When a surface Al atom (bonded to 5 O, and to F of the adsorbate; 0.9 Å below the adsorbate-free surface's top heavy atom) beside intact adsorbed WF6 on bare amorphous Al2O3 substrate (at a coverage of 0.90/nm²) is calculated with r2SCAN ΔSCF on r2SCAN+rVV10 geometries (remark: its lab check passed, but had no case like this; one small patch, and a learned potential made the glass; partly dissociated, with a bond stretched by over 18%; at best metastable, as a reacted form is lower), the XPS chemical shift of Al 2p3/2 from the substrate component is 0.34 eV, the Al 2p3/2 core-level shift excluding final-state screening, relative to the same line of the substrate is 0.19 eV and the final-state component of the Al 2p3/2 CLS (referenced to the substrate line) is 0.15 eV. We ran r2SCAN+rVV10 on polar orthorhombic (Pca21) Hf0.5Zr0.5O2 with uncompensated vacancies on 1.56% of the O sites ((111) film at +2% biaxial strain, one quasi-random Hf16Zr16O63 cell) and found that its average polar anion displacement relative to the fluorite structure is 0.274 angstrom. We ran r2SCAN on HSE06 geometries on B on N's site next to B on N's site in h-BN [P63/mmc] (at the measured lattice, charge +1, spin 1/2, about Cs symmetry, nucleus: N with 3 B at 1.33 to 1.44 Å, 2.73 Å from the atom with the most spin) and found that its ¹⁴N nuclear quadrupole coupling constant is -1.17 MHz and its net spin within the atom's Voronoi cell is 0.091 electrons. When the reaction Si-O + H2 → Si-H + H-O of one molecule with one Si-O bond in Al2SiO5 glass (at one 1.61 Å bond picked for a low product, with the attacked Si bonded to 4 O, and the leaving O to 1 Si and 1 Al at an angle of 113° to the bond, with the molecule beside it, before it reacts) is calculated with r2SCAN+rVV10 (remark: a learned potential made the glass; other bonds change too), the r(Si_attacked–O_leaving) is 1.61 angstrom, the distance between the attacked Si and the attacking H of the molecule is 3.87 angstrom, the distance of the transferred hydrogen from the incoming molecule's attacking hydrogen is 0.76 angstrom and the distance of the transferred hydrogen atom from the leaving oxygen atom is 2.28 angstrom. When interstitial B in TaN [P-62m] (most stable site, B takes a site of N and pushes that atom out, B next to 1 N, host N displaced off the lattice sites, B taken from B2H6 with release of H2) is calculated with r2SCAN (remark: not checked against measurements), the solution energy E_sol excluding zero-point energy is 3.51 eV and the heat of solution with zero-point correction is 3.20 eV. When the 13 non-hydroxyl O atoms (those within 4 Å of the defect) at interstitial H (charge -1; as a hydroxyl; nearest metals Zn at 2.4 Å, Ga at 2.6 Å, Zn at 2.6 Å, Ga at 2.7 Å and Zn at 2.8 Å) in amorphous InGaZnO_x (In/Ga/Zn molar ratio 1/1/4) is calculated with r2SCAN (remark: not checked against measurements; a learned potential made the glass; the structure isn't a minimum in HSE06; it may ionize in a larger cell; metals trap two of the electrons, and in HSE06 such forms are almost never as stable as charge +1; includes a lasting rearrangement of the glass; without the cell's charged background, about 0.2 eV higher per unit of positive charge), the mean initial-state chemical shift in O 1s binding energy with respect to the same sites in the defect-free host is -0.07 eV. When a surface Cu atom (bonded to 9 Cu, and to La of the adsorbate; level with the adsorbate-free surface's top heavy atom) beside intact adsorbed LaCp3 on clean (111) surface of copper (at a coverage of 1.14/nm²) is calculated with PBEsol ΔSCF on r2SCAN+rVV10 geometries (remark: its lab check passed, but had no case like this; at best metastable, as a reacted form is lower), the Cu 2p3/2 core-level binding energy (CLBE, Fermi-level reference, aligned to one measured peak) is 932.70 eV and the XPS chemical shift of Cu 2p3/2 from the substrate component is -0.11 eV. When N2H4* → 2 NH2* on acac-precovered Ir(211) (1.6 acac/nm²) (1.82 nm² cell, acac: acetylacetonate) is calculated with rev-vdW-DF2 (remark: not checked against measurements; the layer rearranges into a higher form than its reference, and a lower one may exist; the layer has a lower arrangement that the search missed; the search may have missed a lower arrangement of the layer), the ΔE of reaction with adsorbates at infinite separation is -2.06 eV. When O-doped InN (P63mc, 1.39% of N sites substituted, 4.5×10²⁰ cm⁻³) (periodic dopants in the neutral charge state, lattice vectors of the r2SCAN-relaxed undoped host, spin-orbit effects omitted) is calculated with TASK on r2SCAN geometries (remark: not checked against measurements), the shift of the valence band maximum on doping, referenced to the host atomic cores is -0.029 eV, the unfolded weight at the valence band edge Ev is 98 %, the O-projected weight of the valence-band edge is 0.1 %, the doping-induced conduction band edge shift (aligned at the host cores) is -0.066 eV, the CBM spectral weight is 99 % and the O character at the bottom of the conduction band is 0.5 %. We ran PW6B95-D3(BJ)//ωB97X-D3(BJ) on the insertion channel of the gas-phase GeH2 + SiH(CH3)3 reaction leading to CH3Si(CH3)2GeH3 and found that its ΔrH(298 K) is -170.1 kJ mol⁻¹. When Si randomly substituted for Al in RhAl [Pm-3m] (c = 11.8/100 per lattice site, or 24% relative to Al sites only) is calculated with PBEsol (remark: a cell changed shape, which a film might not allow), the shortest Si–Si distance is 2.89 angstrom, the shortest Si–Al distance is 2.77 angstrom, the shortest Si–Rh distance is 2.43 angstrom, the shortest Al–Al distance is 2.78 angstrom, the shortest Al–Rh distance is 2.50 angstrom and the shortest Rh–Rh distance is 2.73 angstrom. When Mg on Hf's site next to Mg on Hf's site in monoclinic HfO2 [P21/c] (in its lowest form at each charge) is calculated with DD-r2SCAN (remark: not checked against measurements), the minimum eigenvalue of the elastic dipole tensor P(q = -2), electron chemical potential at the VBM (positive for a defect that expands the host) is -8.5 eV, the intermediate principal value of the elastic dipole tensor (positive = expansive) for charge state -2, Fermi level at the VBM is -0.6 eV and the highest elastic dipole principal value for the defect with charge -2, Fermi level at the top of the valence band (expansion positive) is 9.3 eV. When the reaction Hf(CH3O)(MeCp)(CH3)* → Hf(CH3O)(MeCp)* + CH3* on Si-terminated HfSi(210) (axes b < c < a) is calculated with harmonic transition-state theory on RPBE//rev-vdW-DF2, the log10 of the rate constant of the forward reaction in s⁻¹ at 200 °C is 2.6, the log10 of the rate constant of the forward reaction in s⁻¹ at 300 °C is 4.4, the log10 of the rate constant of the forward reaction in s⁻¹ at 400 °C is 5.7 and the log10 of the reverse rate constant in s⁻¹ at 300 °C, per site at unit coverages is 9.1. When a surface Al atom (bonded to 3 N, and to C of the adsorbate; 0.1 Å above the adsorbate-free surface's top heavy atom) beside reacted AlMe2(OiPr) (split into C4H10AlO (on Al and N) and CH3 (on Al)) on clean AlN(10-10) surface (at a coverage of 0.59/nm²) is calculated with PBEsol ΔSCF on r2SCAN+rVV10 geometries (remark: its lab check passed, but had no case like this; other products may be lower), the XPS chemical shift of Al 2p3/2 from the substrate component is -0.05 eV. We ran ωB97X-D3(BJ) on gaseous LaCp2H⁺ (doublet, rearranged, cation of: bis(cyclopentadienyl)hydridolanthanum) and found that its La partial atomic charge (Hirshfeld) is 0.87 e and its Hirshfeld spin population on the La atom is 0.33. When interstitial Br in Ru2Al3 [I4/mmm] (most stable site, Br next to 2 Al and 4 Ru, host Al displaced off the lattice sites, Br taken from HBr with release of H2) is calculated with RPBE on rescaled r2SCAN geometries (remark: not checked against measurements; the small cell strains the interstitial, raising its energy), the solution energy E_sol excluding zero-point energy is 6.67 eV and the energy of dissolution (r2SCAN ZPVE included) is 6.69 eV. When an O atom (bonded to 3 In; 3.86 Å from the defect) at an O vacancy (charge +2; the missing O was bonded to 2 In and 2 Zn; nearest metals Zn at 2.1 Å, In at 2.2 Å, In at 2.4 Å, Zn at 3.1 Å and In at 3.8 Å) in amorphous InGaZnO_x (In/Ga/Zn molar ratio 3/1/1) is calculated with r2SCAN (remark: not checked against measurements; a learned potential made the glass; without the cell's charged background, about 0.2 eV higher per unit of positive charge; with the core hole its sign may differ), the initial-state chemical shift of the O 1s binding energy from its mean in the defect-free film is -0.21 eV and the O 1s binding energy shift in the initial-state approximation, relative to the same atom without the defect is -0.19 eV. We ran TASK on r2SCAN geometries on InSb (F-43m) with Cd on 3.12% of the In sites (4.5×10²⁰ cm⁻³) (periodic array of neutral dopants, at the undoped r2SCAN+rVV10 lattice, no spin-orbit coupling) (remark: the same calculation in HSE06 missed its lab check) and found that its optical bandgap increase with EF lowered rigidly in the undoped host bands to give the same hole count is 0.407 eV, its optical effective mass m*_opt (undoped host, rigid bands, same hole concentration) is 0.362 m_e and its unscreened plasma energy of the undoped host in the rigid-band approximation at the same hole concentration is 1.31 eV. We ran DD-r2SCAN on the N_i-O_i associate in diamond cubic Si (spin-polarized, total moment 0 μB at charge state +1 and 1 μB at charge state 0) (remark: one charge is never the lowest (negative U); from an extrapolated curve; such values missed their lab check) and found that its ΔE_rel at q = 0, initial geometry q = +1 is 0.39 eV. When Rh(100) slab with a NO adsorbate layer (lateral cell area: 1.16 nm²) is calculated with RPBE//rev-vdW-DF2 (remark: at best metastable in rev-vdW-DF2; a forced packing, past saturation), the E_ads per adsorbate at 15.5 nm⁻² (average, negative = bound) is -1.00 eV. We ran r2SCAN ΔSCF on r2SCAN+rVV10 geometries on a C atom (bonded to 3 H and C; one of 2 alike) of intact adsorbed acetylacetone (enol) on pristine bixbyite-type In2O3(111) (at a coverage of 0.56/nm²) (remark: at best metastable, as a reacted form is lower) and found that its C 1s BE (vs. E_vac of the adsorbate-free surface, one-point calibration to experiment) is 289.67 eV. When a Zn atom (with a share of the trapped electrons; neighbours O at 1.94 and 2.19 Å; nearest metal Zn at 2.51 Å; 3.98 Å from the defect) at interstitial H (charge -1; as a hydroxyl; nearest metals Zn at 2.3 Å, Zn at 2.5 Å, Zn at 2.8 Å, Zn at 3.0 Å and Zn at 3.4 Å) in amorphous Ga-Zn mixed oxide with a molar Ga-to-Zn ratio of 1:5 is calculated with HSE06 on r2SCAN geometries (remark: such values missed their lab check; a learned potential made the glass; metals trap two of the electrons, and in HSE06 such forms are almost never as stable as charge +1; includes a lasting rearrangement of the glass), the ⁶⁷Zn quadrupolar coupling constant C_Q is 36.0 MHz and the EFG asymmetry parameter η is 0.87. We ran PBEsol on t-HfO2:Tm (P42/nmc) with 6.25% Tm on the cation sublattice and 1.56% charge-compensating V_O on the O sublattice (σ = 0, single SQS configuration, Hf30Tm2O63) (remark: the same calculation in r2SCAN+rVV10 missed its lab check; linear only in small fields; functionals disagree widely) and found that its mean static dielectric constant at fixed strain is 59.1, its lowest eigenvalue of the clamped static dielectric tensor is 21.0, its intermediate principal static dielectric constant at constant strain is 76.5 and its ε_max^S (static, largest principal value) is 79.8. When the reaction Ti(CH3)2Cp2* → Ti(CH3)2(Cp)* + (Cp)* on Si-terminated C54-TiSi2(111) precovered with 13.2 H per nm² (1.82 nm² cell) is calculated with r2SCAN+rVV10//rev-vdW-DF2 (remark: the same calculation in rev-vdW-DF2 missed its lab check on clean surfaces' barriers; the surface itself rearranges; the layer rearranges into a lower form than its reference; the layer has a lower arrangement that the search missed; counts from the reactant's rearranged layer; the top may be too high, as its layer is in a higher form than the reactant's; the search may have missed a lower arrangement of the layer; may include a further rebuilding of the surface; a lower path may have been missed), the barrier height from the adsorbed reactant to the transition state is 1.91 eV. When the gas-phase dissociation GaMe(NiPr2)⁺ → GaMe + NiPr2⁺ (rearranged) is calculated with ωB97M-V//ωB97X-D3(BJ) (remark: not checked against measurements), the ΔE of dissociation at 0 K is 0.58 eV. We ran rev-vdW-DF2 on the band of the bend of CH bonded to two C and two Ru (mixed with the bend of CH bonded to two C and Ru; the highest in wavenumber of 3 such; one mode per cell) at the reacting site after the step RuCp2 → C10H9Ru* + H* (RuCp2 dissociates at a C-H bond of a ring) on bare Ru(0001) (1.0 nm² cell) (remark: such values missed their lab check in r2SCAN+rVV10; the product may have lower forms) and found that its harmonic frequency ω is 1214 cm^-1. We ran r2SCAN+rVV10 on a gain peak (mostly the O-H stretch of weakly hydrogen-bonded OH bonded to Si) in the infrared difference spectrum (after less before, reacting groups only, field normal to the surface, 20 cm-1 line width) of the step O-H* + HfCl4 → O-HfCl3* + HCl on α-cristobalite SiO2(101) with 2.4 trimethylsilyl-capped oxygen atoms and 2.4 OH groups per nm² (A_cell = 1.6 nm²) (remark: not checked against measurements; one of several forms of this termination; the product may have lower forms) and found that its increase in infrared intensity per cell (equivalent single line of the same height) is 12 km/mol. We ran HSE06-D3(BJ) on r2SCAN+rVV10 geometries on MgCl2 on SnS2 in antiparallel stacking halfway between AbC AcB and AbC BaC (site letters run upward, cations lowercase and anions uppercase, layers constrained to equal in-plane lattice constants) (remark: not checked against measurements; sensitive to the layer spacing, which this method didn't relax) and found that its relative stacking energy (AbC AcB set to zero) is 14.78 meV per unit cell. When the gas-phase ligand exchange Sc(Me-amd)Cp2 + SiH3N(CH3)2 → Sc(N(CH3)2)Cp2 + SiH3N(C(CH3)(NCH3))(CH3) (Me-amd: N,N'-dimethylacetamidinate) is calculated with ωB97M-V//ωB97X-D3(BJ) (remark: not checked against measurements), the ΔrH(298 K) is 112.1 kJ mol⁻¹, the Gibbs free energy change for the reaction at 100 °C and 1 bar is 120.1 kJ mol⁻¹, the Gibbs free energy change for the reaction at 200 °C and 1 bar is 121.5 kJ mol⁻¹, the Gibbs free energy change for the reaction at 300 °C and 1 bar is 122.8 kJ mol⁻¹ and the Gibbs free energy change for the reaction at 400 °C and 1 bar is 124.0 kJ mol⁻¹. When the reaction N-H* + HfCl4 → N-HfCl3* + HCl (first ligand exchange) on β-phase Si3N4(0001) with surface group densities of 6.0 nm⁻² (NH2) and 6.0 nm⁻² (NH) (lateral cell area of 1.50 nm²) is calculated with HSE06-D3(BJ)//r2SCAN+rVV10 (remark: r2SCAN+rVV10 missed its lab check on barriers; a higher saddle may lie on the way; a lower path may exist; the path ends above the lowest product, and the step's own rise may be far lower), the overall barrier height, largest energy difference between any state and a later, higher one, counting desorption is 1.12 eV. When Si–C bond scission by water in the low-k SiOCH cluster model SiF3–CH3 under aqueous conditions (1 additional explicit water molecule(s), neat water, associative pathway) is calculated with LC-ωPBE-D3(BJ)/SMD//B3LYP-D4 (remark: this method missed its lab check; the change with temperature is unreliable), the log10 of the per-bond transition state theory rate in s⁻¹ at 80 °C in pure H2O is -12.2 and the log10 of the per-bond transition state theory rate in s⁻¹ at 160 °C in pure H2O is -9.0. When vanadium (V, which isn't a vacancy) on Cd's site in zinc-blende CdS [F-43m] is calculated with r2SCAN with HSE06 band edges (remark: a charge may not be stable; this method missed its lab check), the highest stable charge state is 2 e.